formula & symmetry & case & method & E$_{surf}$ [J/m²] \\
\hline
VReSi4 & C2/m & (100) surface, 7.7 Å film & DFT-PBE & 2.28 \\
CdHg$_2$S$_4$Zn & Cm, no. 8 & (0 1 0) surface, film 10.3 angstroms in thickness & MACE-MPA-0 (machine-learned potential) & 0.23 \\